DFT results

Ni$_{3}$Fe$_{2}$SiO$_{8}$ (No. 166) by r2SCAN meta-GGA => maximum local magnetic moment 3.53 μ_B, saturation magnetization 0.34 T, energy of the lowest non-ferromagnetic order relative to the ferromagnetic state -194 meV per magnetic atom
chalcopyrite zinc germanium nitride by r2SCAN+rVV10 => crystal density 6.13 g/cm³, energy relative to competing phases 5 meV per atom, cohesive energy (E$_{coh}$) 4.22 eV/atom
Ac$_{2}$NiO$_{4}$ (No. 71) by r2SCAN linear response, mean field => mean-field Néel temperature T_N from linear-response theory 412 K
YBS$_{3}$ (No. 33) by DD-r2SCANH with spin-orbit coupling => calculated band-gap energy 3.67 eV
RbPdCrF$_{6}$ (No. 47) by r2SCAN+U => crystal density 4.29 g/cm³, energy relative to competing phases 62 meV per atom
Zr$_{6}$RePd$_{2}$ (No. 189) by DFT (PBEsol) => cell volume per atom 19.6 Å^3/atom
K$_{2}$Cu$_{2}$TiS$_{4}$ (No. 132) by DFT (PBE) => cell volume per atom 22.5 Å^3/atom
KLaSe$_{2}$ (No. 166) by an optimally tuned hybrid (PBE-based, with a spin-orbit correction) => calculated lowest direct band gap minus fundamental band gap from the optimally tuned hybrid 0.46 eV
Li$_{7}$CuF$_{9}$ (No. 8) by r2SCAN meta-GGA => ΔE$_{f}$ -2.87 eV/atom
Na$_{2}$W$_{3}$Mo$_{3}$S$_{6}$ (No. 174) by HSE06 hybrid DFT => calculated band-gap energy 0.60 eV
Lu$_{4}$O$_{4}$TeSe (No. 164) by rev-vdW-DF2 => ΔE$_{f}$ -3.04 eV/atom
AgCdGaSe$_{3}$ (No. 20) by mBJ => calculated offset of the smallest direct gap above E$_{g}$ from the modified Becke–Johnson (mBJ) potential 0.00 eV
CoAsTe (No. 31) by DFT (PBE) => ΔE$_{f}$ -0.24 eV/atom
PbPtBr$_{6}$ (No. 148) by HSE06 hybrid DFT => calculated direct band gap 2.01 eV
half-Heusler ScPtSb (No. 216) by r2SCAN meta-GGA => crystal density 9.38 g/cm³, energy relative to competing phases -265 meV per atom, cohesive energy (E$_{coh}$) 5.39 eV/atom
LiScBr$_{4}$ (No. 3) by r2SCAN+rVV10 => cell volume per atom 26.4 Å^3/atom